We ran rev-vdW-DF2 on Mo(CH3)Cl* dissociation to Mo(CH3)* + Cl* at the (110) surface of molybdenum (remark: an earlier saddle may be higher) and found that its Mo-Cl distance in the transition state (breaking bond) is 3.36 Å, its magnitude of the transition state's imaginary frequency (rigid slab) is 16 cm-1, its net Bader charge on the adsorbate in the transition state is -0.80 e and its zero-point correction to the forward barrier is -0.02 eV.
When Cl transfer to the surface (MoOCl4* → MoOCl3* + Cl*) on the Si-terminated (112) slab of tetragonal MoSi2 with a preadsorbed Mo layer of 19.4 atoms nm⁻² (in-plane cell area 1.24 nm²) is calculated with rev-vdW-DF2 (remark: the saddle has no imaginary mode on a rigid slab; an earlier saddle may be higher), the Mo-Cl distance in the transition state (breaking bond) is 3.37 Å, the net Bader charge on the adsorbate in the transition state is -1.96 e and the zero-point correction to the forward barrier is -0.01 eV.